At the HSE06 on r2SCAN geometries level, a Ga atom (with a share of the trapped electrons; neighbours O at 1.86, 1.92 and 1.94 Å; nearest metal Ga at 2.41 Å; 2.48 Å from the defect) at interstitial H (charge -1; as a hydroxyl; nearest metals Ga at 2.5 Å, Ga at 2.6 Å, Ga at 2.6 Å, Ga at 2.7 Å and Ga at 3.0 Å) in Ga$_2$O$_3$ in the amorphous phase (remark: such values missed their lab check; a learned potential made the glass; metals trap two of the electrons, and in HSE06 such forms are almost never as stable as charge +1; the sign means little, as η is near 1) shows a nuclear quadrupole coupling constant C_Q of ⁷¹Ga of 29.9 MHz and an asymmetry η$_Q$ of the quadrupole coupling tensor of 0.90.

According to LAK on r2SCAN geometries, a Ga atom (bonded to 4 O at 1.81 to 1.88 Å) in amorphous InGaZnO4 (cooled at 270 K/ps) (defect-free, quenched sample 6) (remark: such values missed their lab check; a learned potential made the glass) has a nuclear quadrupole coupling constant C_Q of ⁷¹Ga of 14.3 MHz.

At the r²SCAN level, a Ga atom (bonded to 4 O; 2.43 Å from the defect) at an O vacancy holding two H (charge +2; as one H on metal and a hydroxyl; the missing O was bonded to 1 In, 1 Ga and 2 Zn; nearest metals In at 2.0 Å, Zn at 2.2 Å, Zn at 2.4 Å, Ga at 2.6 Å and Zn at 3.5 Å) in amorphous indium gallium zinc oxide with an atomic ratio of In:Ga:Zn = 1:1:2 (remark: such values missed their lab check; a learned potential made the glass; includes a lasting rearrangement of the glass) shows a nuclear quadrupole coupling constant C_Q of ⁷¹Ga of -19.3 MHz and an asymmetry η$_Q$ of the quadrupole coupling tensor of 0.81.

At the HSE06 on r2SCAN geometries level, a Ga atom (bonded to 4 O; 3.25 Å from the defect) at interstitial H (charge -1; as a hydroxyl; nearest metals Zn at 2.4 Å, Zn at 2.4 Å, Zn at 2.4 Å, Ga at 2.9 Å and Zn at 2.9 Å) in amorphous gallium zinc oxide with an atomic Ga:Zn ratio of 1:5 (remark: such values missed their lab check; a learned potential made the glass; metals trap two of the electrons, and in HSE06 such forms are almost never as stable as charge +1) shows a nuclear quadrupole coupling constant C_Q of ⁷¹Ga of 11.0 MHz.

According to LAK on r2SCAN geometries, a Ga atom (bonded to 4 O; 3.33 Å from the defect) at an O vacancy holding one H (charge -1; as H on metal; the missing O was bonded to 1 In, 1 Ga and 1 Zn; nearest metals In at 2.0 Å, Zn at 2.1 Å, Ga at 2.6 Å, Ga at 3.2 Å and Zn at 3.5 Å) in amorphous indium gallium zinc oxide with an atomic ratio of In:Ga:Zn = 1:2:1 (remark: such values missed their lab check; a learned potential made the glass; metals trap two of the electrons, and in HSE06 such forms are almost never as stable as charge +1; includes a lasting rearrangement of the glass) has a nuclear quadrupole coupling constant C_Q of ⁷¹Ga of 9.7 MHz.

According to r²SCAN, a Ga atom (bonded to 4 O at 1.84 to 1.90 Å) in amorphous In-Ga oxide (In:Ga = 1:1) (defect-free, quenched sample 4) (remark: such values missed their lab check; a learned potential made the glass; the sign means little, as η is near 1) has a nuclear quadrupole coupling constant C_Q of ⁷¹Ga of 6.9 MHz and an asymmetry η$_Q$ of the quadrupole coupling tensor of 0.92.

According to r²SCAN, a Ga atom (bonded to 4 O; 2.48 Å from the defect) at an O vacancy holding one H (charge +1; as H on metal; the missing O was bonded to 3 Ga; nearest metals Ga at 2.0 Å, Ga at 2.4 Å, Ga at 2.5 Å, Ga at 3.1 Å and Zn at 3.5 Å) in amorphous Ga-Zn oxide (Ga:Zn = 5:1) (remark: such values missed their lab check; a learned potential made the glass) has a nuclear quadrupole coupling constant C_Q of ⁷¹Ga of -26.8 MHz and an asymmetry η$_Q$ of the quadrupole coupling tensor of 0.64.

According to HSE06 on r2SCAN geometries, a Ga atom (bonded to 4 O; to 6 O without the defect; 2.22 Å from the defect) at an O vacancy (charge 0; the missing O was bonded to 2 In, 1 Ga and 1 Zn; nearest metals In at 1.8 Å, In at 1.9 Å, Ga at 2.2 Å, Zn at 2.5 Å and Ga at 3.6 Å) in amorphous indium gallium zinc oxide with an atomic ratio of In:Ga:Zn = 1:3:2 (remark: such values missed their lab check; a learned potential made the glass) has a nuclear quadrupole coupling constant C_Q of ⁷¹Ga of 27.7 MHz.